Calculated properties

C8H8DyNO9 [P-1] was studied in r2SCAN+rVV10, where its nearest neighbours (H–O) equals 0.97 Å, its nearest neighbours (N–H) equals 1.03 Å, its nearest neighbours (H–C) equals 1.08 Å, its nearest neighbours (C–O) equals 1.25 Å, its nearest neighbours (C–C) equals 1.37 Å and its nearest neighbours (Dy–O) equals 2.29 Å.

Within r²SCAN, TlLu(SeO4)2 [P-3m1] is found to have a nearest neighbours (Se–O) of 1.61 Å, a nearest neighbours (Lu–O) of 2.18 Å and a nearest neighbours (Tl–O) of 3.11 Å.

Au1 Ba1 Bi1 Sr1 [F-43m] was studied in r2SCAN+rVV10, where its nearest neighbours (Ba–Au) equals 3.51 Å, its nearest neighbours (Ba–Bi) equals 3.51 Å and its nearest neighbours (Sr–Au) equals 3.51 Å.

Within r²SCAN, LiGdNiGe [F-43m] is found to have a nearest neighbours (Gd–Ni) of 2.73 Å, a nearest neighbours (Li–Gd) of 2.73 Å and a nearest neighbours (Ni–Ge) of 2.73 Å.

C15H13FN2O3 [P-1] was studied in r2SCAN+rVV10, where its nearest neighbours (H–O) equals 0.98 Å, its nearest neighbours (H–N) equals 1.02 Å, its nearest neighbours (C–H) equals 1.08 Å, its nearest neighbours (C–O) equals 1.24 Å, its nearest neighbours (C–F) equals 1.35 Å and its nearest neighbours (C–C) equals 1.38 Å.

Within r²SCAN, TaVCoPt [Pmmm] is found to have a nearest neighbours (Ta–Co) of 2.69 Å and a nearest neighbours (V–Pt) of 2.69 Å.

Within r2SCAN+rVV10, (H3O)Br·3H2O [P2_1] is found to have a nearest neighbours (O–H) of 0.98 Å and a nearest neighbours (H–Br) of 2.18 Å.

Within r2SCAN+rVV10, Ge2 La6 P1 S3 [C2/m] is found to have a nearest neighbours (La–Ge) of 2.99 Å, a nearest neighbours (La–P) of 3.00 Å and a nearest neighbours (La–S) of 3.02 Å.

GdScGeH [I4/mmm] was studied in r²SCAN, where its nearest neighbours (Gd–H) equals 2.36 Å and its nearest neighbours (Sc–Ge) equals 2.81 Å.

Within r²SCAN, α-CuMoO4 [P-1] is found to have a nearest neighbours (Mo–O) of 1.71 Å and a nearest neighbours (Cu–O) of 1.90 Å.

Within r²SCAN, Pd2 Rh1 Y3 [P4/mmm] is found to have a nearest neighbours (Y–Rh) of 2.97 Å and a nearest neighbours (Y–Pd) of 3.01 Å.

Ag1 In1 Mg2 [P4/mmm] was studied in r²SCAN, where its nearest neighbours (Mg–Ag) equals 2.86 Å and its nearest neighbours (Mg–In) equals 3.12 Å.

Within r2SCAN+rVV10, Au1 Sc1 Te2 [P2_1/c] is found to have a nearest neighbours (Au–Te) of 2.70 Å and a nearest neighbours (Sc–Te) of 2.91 Å.

Cl4 Hg1 Sn1 [C2/c] was studied in r2SCAN+rVV10, where its nearest neighbours (Hg–Cl) equals 2.34 Å and its nearest neighbours (Sn–Cl) equals 2.62 Å.

Within r²SCAN, Ti4Nb3Al [P4/mmm] is found to have a nearest neighbours (Ti–Nb) of 2.81 Å and a nearest neighbours (Ti–Al) of 2.83 Å.

Within r²SCAN, K3AmF8 [I4/mmm] is found to have a nearest neighbours (Am–F) of 2.18 Å and a nearest neighbours (K–F) of 2.68 Å.

Mn1 Nb1 Te5 [Cmcm] was studied in r2SCAN+rVV10, where its nearest neighbours (Mn–Te) equals 2.67 Å and its nearest neighbours (Nb–Te) equals 2.83 Å.

S6 Sn2 Sr1 U1 [R3] was studied in r2SCAN+rVV10, where its nearest neighbours (U–S) equals 2.56 Å, its nearest neighbours (Sn–S) equals 2.75 Å and its nearest neighbours (Sr–S) equals 2.92 Å.

Au8 Cu1 Ge2 [C2/m] was studied in r²SCAN, where its nearest neighbours (Cu–Au) equals 2.63 Å and its nearest neighbours (Au–Ge) equals 2.71 Å.

Within r²SCAN, Sc4Co2Ir [R-3m] is found to have a nearest neighbours (Sc–Co) of 2.68 Å and a nearest neighbours (Sc–Ir) of 2.75 Å.

Cu1 Mg1 Pd1 Pt1 [F-43m] was studied in r²SCAN, where its nearest neighbours (Mg–Pd) equals 2.64 Å, its nearest neighbours (Mg–Pt) equals 2.64 Å and its nearest neighbours (Pd–Cu) equals 2.64 Å.

Eu2O2S [P-3m1] was studied in r²SCAN, where its nearest neighbours (Eu–O) equals 2.32 Å and its nearest neighbours (Eu–S) equals 2.94 Å.

Within r2SCAN+rVV10, Br8 Cd3 In2 [C2/m] is found to have a nearest neighbours (Cd–Br) of 2.74 Å and a nearest neighbours (In–Br) of 3.16 Å.

Al1 Be2 F8 Rb1 [R-3m] was studied in r²SCAN, where its nearest neighbours (Be–F) equals 1.48 Å, its nearest neighbours (Al–F) equals 1.79 Å and its nearest neighbours (Rb–F) equals 3.01 Å.